## a-In–Ga–Zn–O with cation ratio In:Ga:Zn = 2:1:3, O atom (bonded to 2 In and 1 Ga; 3.24 Å from the defect) at an O vacancy holding one H (charge -1; as H on metal; the missing O was bonded to 1 In, 2 Ga and 1 Zn; nearest metals Ga at 1.3 Å, In at 1.7 Å, Zn at 2.7 Å, Ga at 3.1 Å and Zn at 3.3 Å)
LAK on r2SCAN geometries results
remark: such values missed their lab check; a learned potential made the glass; metals trap two of the electrons, and in HSE06 such forms are almost never as stable as charge +1
quadrupole coupling C_Q of ¹⁷O: 4.17 MHz